Formula; Symmetry; Case; Method; Remark; Defect formation energy [eV]; lab value
rhombohedral Sb2Se2Te; #160; neutral Sb self-interstitial, 35-atom cell, from the pure elements; PET-OMat-S+D3(BJ) (machine-learned potential); -; 2.15; -
trigonal CN2Ti3; #164; neutral N-on-C antisite, 24-atom cell, from the pure elements; GGA-PBE; -; -1.63; -
monoclinic AlGaN4ScY; #6; neutral N-site vacancy (next to 2 Ga, 1 Sc and 1 Y), 32-atom cell, from the pure elements; r²SCAN; -; 3.16; -
rhombohedral AlGaO3; #155; neutral F interstitial defect, 40-atom cell, from the pure elements; SevenNet-0+D3(BJ) (machine-learned potential); -; 1.49; -
cubic ordered Cd0.75Zn0.25S; #215; neutral Cd-site vacancy, 32-atom cell, from the pure elements; GGA-PBEsol; -; 3.94; -
orthorhombic IrO4Ti; #65; neutral O-site vacancy (next to 2 Ir and 1 Ti), 24-atom cell, from the pure elements; r²SCAN; -; 3.88; -
rhombohedral Se2SnZn; #160; neutral Sn-site vacancy, 28-atom cell, from the pure elements; PET-MAD-S 1.6+D3(BJ) (machine-learned potential); -; 1.71; -
Al2O3; R-3; neutral Al vacancy (site 3 of 3), 40-atom cell, Al-rich; r²SCAN; -; 11.80; -
orthorhombic ordered Mg0.5Zn0.5O; #26; neutral Mg-site vacancy, 32-atom cell, from the pure elements; vdW-DF-C09; doubtful: it includes the strain energy of another functional's geometry; 8.77; -
trigonal AsMnPd; #157; neutral As-site vacancy (next to 3 Mn and 6 Pd), 27-atom cell, from the pure elements; GGA-PBE; doubtful; 0.30; -
monoclinic Ge2N4Si; #9; neutral Si-site vacancy, 28-atom cell, from the pure elements; DFT-LDA; doubtful: it includes the strain energy of another functional's geometry; 10.55; -
zinc-blende SZn; -; neutral S-site vacancy, 32-atom cell, Zn-rich; GGA-PBEsol; -; 2.12; -
marcasite-type RuSb2; Pnnm; neutral Sb interstitial, 24-atom cell, Sb-rich; revTPSS; doubtful: it includes the strain energy of another functional's geometry; 3.59; -
ilmenite-type NaNbO3; -; neutral Nb-on-Na antisite, 40-atom cell, from the pure elements; MACE-MPA-0 (machine-learned potential); -; 2.47; -
monoclinic Bi2O10Se3; #15; neutral Se-site vacancy (4-fold site), 30-atom cell, from the pure elements; SevenNet-0 (machine-learned potential); -; 4.67; -
monoclinic AlAsGa2Sb2; #8; neutral Ga-site vacancy (next to 1 As and 3 Sb), 36-atom cell, from the pure elements; revTPSS; doubtful: it includes the strain energy of another functional's geometry; 2.33; -
trigonal S2SeZn3; #156; neutral Se-site vacancy (site 2 of 2), 36-atom cell, from the pure elements; DFT-LDA; -; 3.39; -
NbMoSe4; P-6m2; neutral Mo vacancy, 24-atom cell, from the pure elements; r2SCAN+rVV10; doubtful: it includes the strain energy of another functional's geometry; 5.45; -
cubic AgF6GeK; #216; neutral Ge-site vacancy, 36-atom cell, from the pure elements; MS2; doubtful: it includes the strain energy of another functional's geometry; 8.94; -
tetragonal Mn2Ni3Pt3; #99; neutral Ni-on-Pt antisite (next to 4 Mn, 4 Ni and 4 Pt), 32-atom cell, from the pure elements; GGA-PBEsol; -; 0.45; -
orthorhombic ClCrO; #59; neutral O-site vacancy, 24-atom cell, from the pure elements; optB88-vdW; doubtful: it includes the strain energy of another functional's geometry; 5.14; -
diamond-cubic Ge; Fd-3m; neutral Ge vacancy, 54-atom cell, from the pure elements; PET-OMAD-S (machine-learned potential); -; 1.94; Ge (Fd-3m): vacancy formation energy = 2 eV (quenching)
W4Se7Te; P3m1; neutral Se interstitial, 36-atom cell, from the pure elements; r²SCAN; doubtful: it includes the strain energy of another functional's geometry; 2.93; -
shandite-type Pb2Rh3Se2; -; neutral Rh-on-Pb antisite (6-fold site), 28-atom cell, from the pure elements; MACE-MPA-0 (machine-learned potential); -; 1.79; -
trigonal CSi3; #156; neutral Si-site vacancy (site 1 of 9), 36-atom cell, C-rich; GGA-PBE; -; 3.05; -
monoclinic ordered Si0.5Ge0.5; #6; neutral Ge self-interstitial, 32-atom cell, Si-rich; PET-MAD-S 1.6 (machine-learned potential); -; 3.70; -
monoclinic ordered CdS0.4Se0.2Te0.4; #8; neutral Se-on-Te antisite (site 1 of 2), 30-atom cell, from the pure elements; WC; doubtful: it includes the strain energy of another functional's geometry; -0.54; -
α-Cl2Mg; #166; neutral Li interstitial defect, 36-atom cell, Mg-rich; PBE+D3(BJ); -; 1.48; -
hexagonal ordered AlSe0.5S0.5; #187; neutral Al-on-S antisite, 32-atom cell, from the pure elements; DFT-LDA; doubtful: it includes the strain energy of another functional's geometry; 4.55; -
rock-salt PbTe; #225; neutral Te-site vacancy, 32-atom cell, Te-rich; PET-OMat-S (machine-learned potential); -; 1.84; -
trigonal ordered AlSe0.25S0.75; #156; neutral Se self-interstitial, 32-atom cell, from the pure elements; PBE+D3(BJ); -; -0.22; -
tetragonal NbO4Zr; #115; neutral O-site vacancy (4-fold site), 24-atom cell, from the pure elements; GGA-PBE; doubtful: it includes the strain energy of another functional's geometry; 4.26; -